Computed values

Within MEAM (force field), Cr2Co [#227] (remark: without LO-TO splitting) is found to have a highest zone-center phonon frequency of 801 cm-1.
Within r2SCAN meta-GGA, CdHg3ZnS5 [Imm2] (at 2 GPa) (remark: without LO-TO splitting) is found to have a highest zone-center phonon frequency of 301 cm-1.
Within PET-MAD-S 1.6 (machine-learned potential), SrIn4 [I4/mmm] (remark: without LO-TO splitting) is found to have a highest zone-center phonon frequency of 177 cm-1.
CeTeCl [#129] was studied in SevenNet-l3i5 (machine-learned potential) (remark: without LO-TO splitting), where its highest zone-center phonon frequency equals 197 cm-1.
AgAl4 [#139] was studied in DFT (PBEsol) (remark: without LO-TO splitting), where its highest zone-center phonon frequency equals 321 cm-1.
ZnMnF6 [#148] (cell parameters taken from ZnIrF6) was studied in DFT (PBEsol) (remark: without LO-TO splitting), where its highest zone-center phonon frequency equals 611 cm-1.
YPt3B [#99] was studied in DFT (PBEsol) (remark: without LO-TO splitting), where its highest zone-center phonon frequency equals 626 cm-1.
Within optB88-vdW, tantalum tetratelluride [#124] (uniaxial [001] strain of +1.6%) (remark: without LO-TO splitting) is found to have a highest zone-center phonon frequency of 169 cm-1.